Simulation summary

With SCAN+rVV10, we obtain for Hf2MoPtSi2 (Pmc2_1, No. 26) (remark: doubtful: it includes the strain energy of another functional's geometry) a ΔHf of -0.90 eV atom⁻¹. With r2SCAN+rVV10, we obtain for a N(C)^0 center in a sheet of CoC4N2H4Cl2 (26-atom cell) (remark: doubtful) a computed width of the largest electronic gap close to EF of 0.938 eV and a computed HOMO-LUMO energy gap ΔEHL of 0.938 eV. Calculations on a neutral Si vacancy in Cr5MnSi2 (P-4m2) (32-atom cell, from the pure elements) with HSE06 (remark: doubtful: it includes the strain energy of another functional's geometry) yield a formation energy E_f of 4.37 eV. Calculations on ScPdNi4 (F-43m) with LDA yield a mean density of states in a window of roughly ±0.4 eV centred on EF of 1.302 states/eV per atom. Calculations on CoAgCu4 (P4mm) with r²SCAN yield an a-axis length of 2.603 Å, a lattice parameter c of 10.98 Å, a theoretical density of 9.394 g cm⁻³, a ⟨dNN⟩ of 2.531 Å and a min. internuclear distance of 2.506 Å. Calculations on a Ge(i)^0 center in Ge11Sn (Pmm2, No. 25) (24-atom cell) with r2SCAN+rVV10 yield a mean density of states in a window of roughly ±0.4 eV centred on EF of 0.257 states/eV per atom. With GGA-PBEsol, we obtain for the GePt8 (100) surface (I4/mmm, No. 139) (4.1 Å film) a WF of 5.26 eV. With r²SCAN, we obtain for a Hf(Y) center (site 1 of 2) in Si3Y (I4/mmm, No. 139) (12.5% Hf) a mean density of states in a window of roughly ±0.4 eV centred on EF of 0.346 states/eV per atom.